Gallium-site titanium (TiGa) in luzonite-type Ga₃AlAs₄ (atomically ordered alloy) was studied in r2SCAN, where its distance from the Ti atom to its nearest neighbour, As (charge +1) equals 2.48 Å, its displacement of the Ti atom from the lattice site (charge +1) equals 0.01 Å, its distance from the Ti atom to its nearest neighbour, As (charge 0) equals 2.52 Å, its displacement of the Ti atom from the lattice site (charge 0) equals 0.01 Å, its distance from the Ti atom to its nearest neighbour, As (charge -1) equals 2.54 Å and its displacement of the Ti atom from the lattice site (charge -1) equals 0.00 Å.